A surface Ta atom (bonded to 5 N, and to N of the adsorbate; 0.6 Å below the adsorbate-free surface's top heavy atom; one of 2 alike) beside intact adsorbed SiH2(NEt2)2 on clean, distorted cubic TaN(100) surface (adsorbate coverage of 0.65 per nm²) was studied in RPBE ΔSCF on r2SCAN+rVV10 geometries (remark: its lab check passed, but had no case like this; the thin slab distorts; the surface is metastable, as it has a lower form; the slab is probably too thin, so it may be 0.4 eV off; its calibration, in a metal, may not carry over), where its core-level Ta 4f7/2 binding energy (from the Fermi level, calibrated to one measured line) equals 23.70 eV. Within r2SCAN ΔSCF on r2SCAN+rVV10 geometries, a surface Ta atom (bonded to H and 10 Ta, and to Si of the adsorbate; level with the adsorbate-free surface's top heavy atom) beside reacted SiH2Cl2 (split into SiH (on Ta), H (on Ta) and 2 × Cl (on Ta)) on Ta(110) (clean surface) (adsorbate coverage of 0.81 per nm²) (remark: its lab check passed, but had no case like this; other products may be lower) is found to have a core-level Ta 4f7/2 binding energy (from the Fermi level, calibrated to one measured line) of 21.82 eV, a core-level Ta 4f7/2 binding-energy shift (relative to the substrate's own line) of 0.25 eV, an initial-state part of the Ta 4f7/2 shift (relative to the substrate's own line) of 0.24 eV and a final-state (screening) part of the Ta 4f7/2 shift (relative to the substrate's own line) of 0.01 eV.